Compound & Space group & Case & Functional & Remark & Result \\
\hline
wurtzite AlN & - & point defect $\mathrm{Ti_{Al}}$, defect conc. 1E20/cm³, zero charge, 1 unpaired e⁻, directional avg. & HSE06 (partly with r²SCAN force constants) + T-matrix and Boltzmann transport & the same calculation in r2SCAN missed its lab check; leaves out scattering by the defect's spin or reorientation & phonon thermal conductivity at room temperature with defect-induced force-constant changes but no mass difference 188 W/m-K \\
ligand redistribution ScBr$_{3}$(g) + SiH(CH$_{3}$)$_{3}$(g) → ScHBr$_{2}$(g) + SiBr(CH$_{3}$)$_{3}$(g) & - & - & PBE0-D3(BJ)//ωB97X-D3(BJ) & not checked against measurements & reaction enthalpy ΔH$_{r}$ (298 K) 111.3 kJ/mol \\
α-quartz SiO$_{2}$ & P3$_{2}$21 & $\mathrm{N_{O}}$–$\mathrm{Hf_{Si}}$, charge +2, spin 1/2, about C1 symmetry, nucleus: O with 2 Si at 1.58 to 1.64 Å, 2.76 Å from the atom with the most spin & r²SCAN on HSE06 geometries & in a test radical the isotropic part was over 25% off the all-electron value & isotropic hyperfine parameter a for ¹⁷O -5.46 MHz; anisotropic part b of the ¹⁷O hyperfine interaction (A∥ = a$_{iso}$ + 2b) -4.71 MHz \\
SiH$_{3}$CH$_{3}$* → SiH$_{2}$CH$_{3}$* + H* on Nb-precovered, Si-terminated NbSi$_{2}$(10-12) (16.9 Nb/nm²) & - & periodic surface cell of 1.53 square nanometres & r²SCAN+rVV10//rev-vdW-DF2 & the same calculation in rev-vdW-DF2 missed its lab check on clean surfaces' barriers; the surface itself rearranges; the layer rearranges into a lower form than its reference; an adsorbed state may be short-lived; the layer is metastable; no saddle, as the path falls straight to the products & proposed-path peak energy vs. separately adsorbed products 1.08 eV \\
antipolar orthorhombic (Pbca) HfO2 with Sr on 3.12% of the cation sites and compensating vacancies on 1.56% of the O sites & - & clamped to the polar phase's (001) plane at +2% biaxial strain, in its own lowest orientation, one quasi-random Hf31SrO63 cell & HSE06 on r²SCAN+rVV10 geometries & not checked against measurements & highest occupied state relative to that of the polar Pca2_1 film (anion alignment) -0.13 eV; conduction-band offset relative to the polar Pca21 film (anion-aligned) 0.57 eV \\
interstitially incorporated Ru in amorphous GeSe & - & in the +2 charge state, mean over the most stable site of each cell & DFT (r2SCAN) & a learned potential made the glass & Bader partial charge of ruthenium 0.00 e; total spin magnetic moment 0.0 Bohr magnetons \\
*AlCl$_{2}$ → *AlCl + *Cl over Rh(100) & - & - & rev-vdW-DF2 & - & transition-state Al–Cl bond length for the bond being broken 2.38 angstrom; magnitude of the imaginary frequency at the transition state in the rigid-slab approximation 17 cm⁻¹; Q$_{ads}$^TS (Bader, net) 0.65 e; E$_{ZPE}$(TS) − E$_{ZPE}$(IS) 0.00 eV \\
the aqueous cleavage of the Si-N bond of Si(OH)3-NHSi(OH)3 (a cluster model of silicon nitride) by HF2⁻ with NH4⁺ & - & 3 further explicit waters, etchant at 1 mol/L, its parts already together, associative path & LC-ωPBE-D3(BJ)/SMD//B3LYP-D4 & this method missed its lab check; ωB97M-V's Si-N barriers are far below those from measured etch rates & Gibbs free energy barrier at 25 °C (largest rise from the reactants or any preceding minimum) 50.3 kJ/mol; per-bond log10 TST rate (rate in s⁻¹) for 1 M preassociated etchant at T = 25 °C 4.0 \\
a-In–Ga–Zn–O with cation ratio In:Ga:Zn = 1:2:1 & - & O atom (bonded to 1 In and 2 Ga; 2.81 Å from the defect) at an O vacancy (charge 0; the missing O was bonded to 1 In, 1 Ga and 1 Zn; nearest metals In at 1.3 Å, Ga at 1.7 Å, Zn at 3.2 Å, In at 3.4 Å and Zn at 3.5 Å) & DFT (r2SCAN) & such values missed their lab check; a learned potential made the glass; includes a lasting rearrangement of the glass & NQCC C_Q for ¹⁷O 6.20 MHz; electric field gradient asymmetry parameter 0.31 \\
the reaction CH2N* → HCN* + H* on Si/Ti-terminated Ti5Si3(0001) & - & - & optB88-vdW//rev-vdW-DF2 & the same calculation in rev-vdW-DF2 missed its lab check; the program warned about an electronic state & E$_{a}$ from the adsorbed reactant 0.49 eV \\
amorphous Ga-Zn oxide (Ga:Zn = 1:5) & - & O atom (neighbours Zn at 1.89 Å (which has 2 O), Zn at 2.00 Å (4 O), Zn at 2.02 Å (4 O), Zn at 2.04 Å (4 O); 3.28 Å from the defect) at an O vacancy holding one H (charge 0; as H on metal; the missing O was bonded to 4 Zn; nearest metals Zn at 1.9 Å, Zn at 2.0 Å, Zn at 2.1 Å, Zn at 2.4 Å and Zn at 3.6 Å) & HSE06 on r²SCAN geometries & not checked against measurements; a learned potential made the glass; this form is never the stable one in HSE06 & isotropic component of the ¹⁷O hyperfine tensor -39.5 MHz; principal value of A(¹⁷O) with the smallest magnitude -30.6 MHz; intermediate-magnitude principal component of the oxygen-17 hyperfine interaction -30.8 MHz; largest-magnitude principal value of the ¹⁷O hyperfine tensor -57.1 MHz \\
16-formula-unit rock-salt MgO supercell with 1 Zr_Mg and 2 Li_Mg & - & most stable configuration found, fully relaxed cell, monoclinic Cm, pseudocubic a ≤ b ≤ c, monodomain, constant strain, T = 0 K & DFT-PBEsol & not checked against measurements; r2SCAN+rVV10 misses the rise in permittivity seen in real (Be,Mg)O films & effective dielectric constant along the b axis over a ±1 MV/cm field range 12.8; field-induced polarization along b at 1 MV/cm 1.05 μC cm⁻²; stored energy density ∫E dP from 0 to 1 MV/cm along b 0.52 J/cm³ \\